Relaxed structures from a DFT study of Ni on Ga's site at the As core of the 30° Shockley partial in GaAs (F-43m)

They can include metastable forms and reference structures, such as a clean host or a free molecule. Learned potentials proposed many of the starting structures, and made any amorphous part.

The defect in the dipole's cell (As288Ga287Ni, net moment 1 μB), relaxed in r2SCAN:
576
Lattice="21.4436 -19.6645 0.9696 20.3312 19.6645 -0.8532 0 0 16.0337" pbc="T T T"
As 12.494 9.406 -0.356
Ga 28.724 10.228 -0.292
As 17.193 6.132 -0.181
As 24.152 6.121 -0.152
Ga 19.515 6.939 -0.15
Ga 26.458 6.937 -0.207
As 19.488 9.392 -0.163
As 26.427 9.389 -0.212
Ga 14.829 10.215 -0.231
Ga 21.804 10.203 -0.159
As 14.856 12.676 -0.204
Ga 24.114 13.471 -0.153
As 21.913 2.849 -0.071
Ga 17.257 3.68 -0.116
Ga 24.218 3.669 -0.097
As 21.804 12.657 -0.123
Ga 17.188 13.487 -0.132
As 24.134 15.921 -0.076
Ga 22.022 0.397 0.045
As 17.254 15.944 -0.045
Ga 19.586 16.777 -0.019
As 12.929 -0.447 0.134
Ga 15.186 0.416 0.056
Ga 26.86 -2.86 0.238
Ga 12.973 -2.906 0.274
As 29.295 -6.944 0.407
As 31.643 -3.587 0.397
Ga 10.719 -6.274 0.471
Ga 31.623 -6.071 0.499
As 10.736 -3.858 0.471
As 8.39 -7.003 0.585
Ga 6.102 -2.925 0.678
Ga 34 -2.808 0.862
As 6.261 -0.492 0.948
Ga 3.999 0.413 1.036
As 41.23 -0.426 1.106
Ga 38.939 0.415 1.164
As 4.247 2.86 1.228
As 34.166 -0.365 1.283
Ga 6.632 3.57 1.355
As 6.661 6.068 1.415
Ga 34.49 3.75 1.506
As 34.527 6.193 1.535
Ga 8.984 6.913 1.573
Ga 11.327 10.249 1.622
As 9.427 -0.496 1.669
As 11.417 2.83 1.7
As 32.191 2.996 1.674
As 13.687 6.134 1.726
Ga 29.908 6.999 1.67
As 29.89 9.44 1.69
Ga 13.74 3.679 1.804
Ga 27.68 3.678 1.85
As 27.622 6.135 1.789
Ga 16.017 6.946 1.808
As 16 9.403 1.787
As 22.962 9.389 1.842
Ga 18.327 10.213 1.839
Ga 25.272 10.203 1.802
As 25.265 12.654 1.832
As 18.43 2.857 1.912
As 25.382 2.854 1.911
Ga 20.745 3.669 1.921
As 20.68 6.122 1.863
Ga 22.993 6.936 1.853
As 18.34 12.669 1.875
Ga 20.66 13.486 1.892
As 23.217 -0.423 2.048
As 30.043 -0.409 1.955
Ga 25.518 0.401 2.009
As 20.71 15.942 1.977
Ga 23.026 16.776 1.96
As 16.266 -0.413 2.107
Ga 11.684 0.41 2.05
Ga 18.567 0.408 2.066
As 18.737 -16.787 2.213
Ga 21.052 -15.96 2.183
As 21.041 -3.687 2.189
Ga 16.4 -2.867 2.211
Ga 23.355 -2.874 2.193
As 21.112 -13.504 2.257
Ga 16.5 -12.667 2.313
Ga 23.434 -12.691 2.273
As 16.502 -10.217 2.333
As 23.453 -10.233 2.296
Ga 18.812 -9.405 2.292
Ga 25.781 -9.426 2.342
As 18.788 -6.952 2.272
As 25.77 -6.966 2.311
Ga 14.152 -6.149 2.345
Ga 21.101 -6.14 2.259
As 14.106 -3.696 2.294
As 28.052 -3.682 2.286
Ga 30.373 -2.822 2.322
Ga 28.094 -6.139 2.382
Ga 9.508 -2.907 2.373
Ga 32.17 0.655 2.378
As 30.45 -10.27 2.492
Ga 11.874 -9.432 2.462
As 11.857 -6.987 2.486
As 32.793 -6.938 2.539
Ga 7.236 -6.197 2.606
As 7.241 -3.755 2.648
Ni 7.533 0.371 2.721
Ga 35.134 -6.151 2.758
As 35.191 -3.692 2.845
Ga 37.548 -2.889 2.938
As 2.836 -0.428 2.995
Ga 0.553 0.424 3.039
As 37.794 -0.435 3.15
Ga 35.51 0.368 3.248
As 7.837 2.627 3.361
As 35.619 2.858 3.461
Ga 10.148 3.567 3.643
As 10.163 6.062 3.607
Ga 33.379 6.994 3.559
Ga 31.084 3.848 3.689
As 31.051 6.264 3.678
Ga 12.491 6.926 3.707
As 12.493 9.403 3.655
Ga 28.736 10.229 3.715
As 14.923 2.858 3.849
As 28.842 2.861 3.841
As 17.19 6.127 3.829
Ga 26.466 6.949 3.799
As 19.492 9.396 3.845
As 26.433 9.401 3.795
Ga 14.826 10.219 3.779
Ga 21.811 10.215 3.849
As 14.846 12.683 3.808
As 21.917 2.852 3.935
Ga 17.251 3.672 3.897
Ga 24.22 3.67 3.909
As 24.16 6.124 3.854
Ga 19.513 6.94 3.86
As 21.822 12.674 3.883
Ga 17.179 13.489 3.882
Ga 24.137 13.502 3.851
As 24.197 15.966 3.926
Ga 22.058 0.401 4.042
Ga 28.913 0.379 3.979
As 17.235 15.945 3.975
Ga 19.563 16.777 3.995
As 19.761 -0.418 4.061
As 26.627 -0.424 4.057
Ga 15.031 0.412 4.072
As 22.193 -16.782 4.182
Ga 17.582 -15.962 4.233
Ga 24.53 -15.963 4.201
As 17.572 -3.688 4.212
As 24.531 -3.697 4.221
Ga 19.875 -2.87 4.183
As 12.695 -0.426 4.164
As 17.642 -13.503 4.3
As 24.592 -13.505 4.278
Ga 19.953 -12.684 4.268
Ga 26.93 -12.704 4.346
As 19.967 -10.227 4.294
Ga 15.349 -9.408 4.348
Ga 22.285 -9.414 4.294
As 15.325 -6.959 4.333
As 22.266 -6.959 4.273
Ga 24.588 -6.151 4.299
Ga 17.629 -6.14 4.277
Ga 12.921 -2.873 4.282
Ga 26.849 -2.869 4.255
As 13.048 -10.234 4.432
As 26.956 -10.238 4.36
As 29.299 -6.937 4.413
As 31.66 -3.584 4.401
Ga 29.287 -9.412 4.466
Ga 10.661 -6.113 4.467
Ga 31.629 -6.068 4.504
As 10.609 -3.627 4.456
As 8.382 -6.985 4.595
Ga 6.174 -2.806 4.665
As 6.424 -0.311 4.673
Ga 34.04 -2.844 4.855
Ga 32.256 0.65 4.862
Ga 4.087 0.427 4.965
As 41.157 -0.423 5.133
Ga 38.869 0.417 5.207
As 4.262 2.883 5.223
As 34.38 -0.43 5.278
Ga 6.641 3.658 5.264
As 6.656 6.125 5.382
Ga 34.512 3.755 5.485
As 34.536 6.196 5.542
As 32.23 2.976 5.638
Ga 8.99 6.929 5.567
Ga 11.329 10.256 5.63
As 11.394 2.794 5.728
As 13.68 6.117 5.741
Ga 29.904 7.008 5.708
As 29.89 9.446 5.709
Ga 13.727 3.655 5.824
Ga 27.671 3.683 5.828
As 27.618 6.139 5.797
Ga 16.011 6.938 5.817
As 15.999 9.397 5.793
As 22.962 9.39 5.849
Ga 18.326 10.209 5.846
Ga 25.271 10.204 5.809
As 25.258 12.656 5.843
As 30.243 -0.352 5.948
As 18.437 2.858 5.917
As 25.376 2.854 5.92
Ga 20.75 3.67 5.928
As 20.683 6.123 5.869
Ga 22.995 6.936 5.857
As 18.344 12.666 5.879
Ga 20.664 13.489 5.895
Ga 23.035 16.787 5.946
As 16.287 -0.418 6.047
Ga 18.583 0.407 6.035
Ga 25.482 0.4 6.047
As 20.719 15.945 5.973
As 23.191 -0.426 6.074
As 18.719 -16.785 6.225
Ga 21.037 -15.955 6.194
As 21.038 -3.688 6.203
Ga 16.401 -2.87 6.201
Ga 23.35 -2.877 6.205
As 21.106 -13.499 6.267
Ga 16.506 -12.664 6.319
Ga 23.428 -12.681 6.278
As 16.504 -10.215 6.345
As 23.453 -10.224 6.303
Ga 18.813 -9.404 6.303
As 18.787 -6.952 6.286
As 25.778 -6.955 6.318
Ga 14.156 -6.155 6.336
Ga 21.1 -6.141 6.27
As 14.108 -3.703 6.266
As 28.076 -3.662 6.291
Ga 30.402 -2.785 6.321
Ga 11.614 0.388 6.252
Ga 11.874 -9.432 6.432
Ga 25.782 -9.416 6.35
As 11.857 -6.988 6.418
Ga 28.106 -6.124 6.388
As 30.453 -10.259 6.497
As 32.79 -6.932 6.549
Ga 7.218 -6.177 6.608
Ga 9.52 -2.988 6.596
As 7.21 -3.724 6.669
Ga 35.13 -6.146 6.779
As 35.176 -3.686 6.881
As 2.864 -0.413 6.931
Ga 7.317 0.452 6.881
Ga 37.527 -2.876 6.96
Ga 0.578 0.425 7.001
As 9.495 -0.597 7.221
As 37.708 -0.416 7.207
Ga 35.413 0.447 7.339
As 7.763 2.854 7.322
As 35.602 2.905 7.483
Ga 10.149 3.604 7.644
As 10.157 6.084 7.614
Ga 33.373 6.998 7.564
Ga 31.087 3.729 7.675
As 31.071 6.182 7.675
Ga 12.489 6.936 7.714
As 12.496 9.41 7.661
Ga 28.719 10.238 7.717
As 28.815 2.884 7.839
As 17.197 6.134 7.836
Ga 26.458 6.938 7.809
As 26.426 9.391 7.803
Ga 14.83 10.217 7.786
As 14.856 12.678 7.813
Ga 29 0.439 7.914
As 21.913 2.849 7.946
As 14.951 2.855 7.857
Ga 17.263 3.682 7.902
Ga 24.218 3.669 7.919
As 24.152 6.122 7.864
Ga 19.517 6.942 7.867
As 19.49 9.395 7.854
Ga 21.806 10.209 7.858
As 21.806 12.663 7.892
Ga 17.188 13.489 7.885
Ga 24.115 13.482 7.862
As 24.138 15.936 7.935
As 26.699 -0.412 8.034
As 17.253 15.945 7.971
Ga 19.583 16.78 7.997
As 12.959 -0.455 8.139
As 19.718 -0.417 8.077
Ga 15.206 0.415 8.062
Ga 22.022 0.396 8.06
As 22.197 -16.781 8.18
Ga 24.528 -15.95 8.193
As 17.556 -3.684 8.22
As 24.541 -3.689 8.227
Ga 19.862 -2.869 8.192
Ga 17.581 -15.956 8.25
As 17.641 -13.498 8.313
As 24.591 -13.497 8.281
Ga 19.953 -12.681 8.28
Ga 26.929 -12.704 8.347
As 19.97 -10.225 8.304
Ga 22.288 -9.411 8.305
As 15.31 -6.957 8.343
As 22.272 -6.956 8.281
Ga 17.617 -6.138 8.286
Ga 24.594 -6.145 8.306
Ga 12.981 -2.914 8.289
Ga 26.861 -2.86 8.255
As 13.027 -10.216 8.438
As 26.956 -10.237 8.366
Ga 15.338 -9.409 8.357
As 29.296 -6.937 8.423
As 31.645 -3.584 8.414
Ga 29.286 -9.411 8.474
Ga 10.725 -6.295 8.471
Ga 31.624 -6.066 8.515
As 10.749 -3.887 8.466
As 8.384 -6.988 8.588
Ga 6.098 -2.885 8.712
As 6.138 -0.414 8.846
Ga 34.002 -2.805 8.88
Ga 3.901 0.445 8.995
As 41.222 -0.422 9.124
Ga 38.935 0.415 9.184
As 4.222 2.887 9.234
As 34.173 -0.364 9.305
Ga 6.586 3.686 9.309
As 6.64 6.143 9.405
Ga 34.491 3.752 9.524
As 34.527 6.195 9.553
Ga 8.985 6.93 9.582
Ga 11.329 10.256 9.639
As 11.429 2.813 9.706
As 32.192 2.996 9.692
As 13.691 6.133 9.742
Ga 29.907 7 9.682
As 29.889 9.44 9.698
As 9.571 -0.613 9.752
Ga 13.744 3.676 9.819
As 27.622 6.135 9.805
Ga 16.018 6.947 9.825
As 16.002 9.403 9.804
Ga 25.271 10.203 9.817
As 25.263 12.653 9.845
As 18.434 2.857 9.929
As 25.382 2.853 9.927
Ga 20.746 3.669 9.938
Ga 27.679 3.678 9.866
As 20.68 6.122 9.879
Ga 22.993 6.936 9.869
As 22.962 9.389 9.858
Ga 18.327 10.214 9.856
As 18.34 12.67 9.892
Ga 20.66 13.487 9.908
As 30.046 -0.408 9.972
Ga 25.516 0.4 10.026
As 20.71 15.943 9.992
Ga 23.026 16.773 9.97
As 16.275 -0.415 10.121
As 23.215 -0.424 10.065
Ga 11.757 0.396 10.072
Ga 18.573 0.407 10.082
As 18.733 -16.786 10.23
Ga 21.046 -15.956 10.199
As 21.04 -3.687 10.206
Ga 16.406 -2.868 10.226
Ga 23.354 -2.876 10.211
As 21.11 -13.501 10.275
Ga 16.5 -12.667 10.331
Ga 23.43 -12.684 10.29
As 23.452 -10.228 10.314
Ga 18.812 -9.405 10.311
As 18.787 -6.952 10.29
As 25.77 -6.962 10.329
Ga 21.101 -6.141 10.277
As 14.113 -3.704 10.308
As 28.053 -3.68 10.304
Ga 30.373 -2.821 10.34
As 16.502 -10.217 10.351
Ga 25.779 -9.421 10.359
Ga 14.154 -6.156 10.359
Ga 28.095 -6.137 10.4
Ga 9.551 -3.002 10.398
Ga 32.174 0.655 10.397
As 30.451 -10.257 10.508
Ga 11.875 -9.439 10.474
As 11.86 -6.998 10.495
As 32.795 -6.932 10.556
Ga 7.232 -6.195 10.616
As 7.246 -3.751 10.66
Ga 7.488 0.417 10.746
Ga 35.137 -6.147 10.776
As 35.194 -3.689 10.863
Ga 37.551 -2.887 10.956
As 2.83 -0.427 11.002
Ga 0.552 0.422 11.059
As 37.803 -0.435 11.177
Ga 35.517 0.37 11.273
As 7.799 2.822 11.299
As 35.62 2.86 11.48
Ga 10.172 3.587 11.634
As 10.166 6.072 11.618
Ga 33.377 6.997 11.578
Ga 31.084 3.85 11.705
As 31.049 6.266 11.692
Ga 12.493 6.933 11.72
As 12.496 9.408 11.67
Ga 28.736 10.222 11.725
As 17.19 6.126 11.845
Ga 26.464 6.947 11.815
As 26.431 9.397 11.81
Ga 14.827 10.222 11.796
As 14.849 12.685 11.825
As 14.927 2.856 11.865
As 28.842 2.862 11.858
Ga 17.252 3.672 11.913
Ga 24.219 3.668 11.926
As 24.159 6.122 11.871
Ga 19.512 6.938 11.876
As 19.49 9.393 11.861
Ga 21.807 10.208 11.867
As 21.816 12.665 11.899
Ga 17.181 13.49 11.9
Ga 24.13 13.482 11.869
As 24.18 15.939 11.939
Ga 28.913 0.38 11.996
As 21.916 2.851 11.952
As 17.239 15.947 11.994
Ga 19.569 16.776 12.013
As 19.758 -0.419 12.081
As 26.627 -0.424 12.074
Ga 15.055 0.41 12.094
Ga 22.055 0.399 12.06
As 22.188 -16.782 12.197
Ga 24.519 -15.954 12.215
As 17.572 -3.688 12.23
As 24.531 -3.699 12.24
Ga 19.875 -2.87 12.201
As 12.735 -0.437 12.187
Ga 17.583 -15.963 12.253
As 17.643 -13.503 12.32
As 24.589 -13.5 12.298
Ga 19.955 -12.685 12.289
As 19.968 -10.228 12.313
Ga 22.286 -9.415 12.316
As 22.267 -6.96 12.292
Ga 24.59 -6.154 12.32
Ga 17.628 -6.14 12.295
Ga 12.938 -2.885 12.3
Ga 26.848 -2.869 12.272
Ga 26.922 -12.691 12.369
As 26.955 -10.23 12.381
Ga 15.347 -9.408 12.366
As 15.323 -6.96 12.352
As 29.3 -6.935 12.43
As 31.661 -3.583 12.419
As 13.045 -10.231 12.453
Ga 29.288 -9.409 12.485
Ga 10.671 -6.145 12.486
Ga 31.63 -6.066 12.521
As 10.637 -3.671 12.482
As 8.385 -6.998 12.601
Ga 6.165 -2.904 12.715
As 6.402 -0.445 12.816
Ga 34.041 -2.843 12.873
Ga 32.256 0.652 12.881
Ga 4.092 0.411 12.961
As 41.184 -0.425 13.168
Ga 38.887 0.415 13.236
As 4.256 2.866 13.231
As 34.38 -0.429 13.297
Ga 6.608 3.66 13.31
As 6.654 6.124 13.402
Ga 34.512 3.756 13.503
As 34.535 6.197 13.561
Ga 8.991 6.926 13.586
Ga 11.328 10.256 13.646
As 11.387 2.792 13.735
As 32.229 2.978 13.655
Ga 29.903 7.008 13.724
As 29.888 9.445 13.725
Ga 13.72 3.654 13.834
Ga 27.671 3.683 13.845
As 13.678 6.117 13.755
As 27.617 6.139 13.814
Ga 16.009 6.937 13.833
As 15.998 9.396 13.809
Ga 25.268 10.194 13.827
As 18.435 2.856 13.935
As 25.375 2.854 13.937
Ga 20.747 3.668 13.945
As 20.681 6.12 13.886
Ga 22.993 6.932 13.874
As 22.959 9.384 13.866
Ga 18.326 10.208 13.863
As 25.256 12.642 13.861
As 18.345 12.665 13.896
Ga 20.666 13.486 13.913
As 30.242 -0.352 13.966
As 20.724 15.944 13.992
Ga 23.045 16.776 13.966
As 16.285 -0.418 14.079
As 23.191 -0.426 14.092
Ga 18.581 0.407 14.06
Ga 25.481 0.4 14.064
As 18.724 -16.786 14.244
Ga 21.043 -15.96 14.215
As 21.037 -3.688 14.222
Ga 16.403 -2.87 14.222
Ga 23.35 -2.877 14.223
Ga 11.622 0.384 14.246
As 21.109 -13.504 14.288
Ga 16.505 -12.664 14.337
Ga 23.432 -12.686 14.305
As 23.455 -10.229 14.326
Ga 18.812 -9.404 14.321
As 18.786 -6.952 14.304
As 25.78 -6.962 14.342
Ga 21.099 -6.141 14.289
As 14.111 -3.703 14.292
As 28.075 -3.663 14.308
Ga 30.401 -2.785 14.338
As 16.503 -10.214 14.364
Ga 25.786 -9.425 14.379
Ga 14.155 -6.155 14.358
Ga 28.106 -6.126 14.407
As 30.453 -10.262 14.514
Ga 11.872 -9.43 14.458
As 11.855 -6.986 14.452
As 32.791 -6.933 14.566
Ga 7.229 -6.224 14.631
Ga 9.525 -3.017 14.598
As 7.229 -3.791 14.697
Ga 35.13 -6.147 14.796
As 35.177 -3.687 14.898
Ga 37.529 -2.877 14.976
As 2.938 -0.429 14.974
Ga 0.628 0.415 15.041
Ga 7.349 0.398 14.96
As 9.523 -0.627 15.167
As 37.711 -0.418 15.225
As 7.762 2.817 15.333
Ga 35.414 0.446 15.356
As 35.603 2.904 15.5
As 10.154 6.075 15.63
Ga 33.371 6.999 15.583
Ga 10.146 3.592 15.66
Ga 31.086 3.731 15.692
As 31.069 6.184 15.693
Ga 12.485 6.932 15.729
Ga 28.999 0.44 15.93
As 14.941 2.855 15.872
As 28.814 2.885 15.856
As 19.719 -0.417 16.097
As 26.699 -0.412 16.051
As 22.209 -16.789 16.201
Ga 24.544 -15.974 16.221
As 17.556 -3.684 16.241
As 24.541 -3.689 16.245
Ga 19.862 -2.868 16.211
Ga 17.583 -15.957 16.267
As 17.641 -13.5 16.329
As 24.6 -13.517 16.304
Ga 19.953 -12.683 16.298
As 19.97 -10.227 16.321
Ga 22.288 -9.412 16.323
As 22.272 -6.957 16.299
Ga 17.616 -6.137 16.305
Ga 24.594 -6.145 16.324
Ga 26.944 -12.741 16.39
As 26.962 -10.263 16.396
Ga 15.336 -9.407 16.376
As 15.309 -6.955 16.363
As 13.026 -10.215 16.46
Ga 29.286 -9.42 16.494
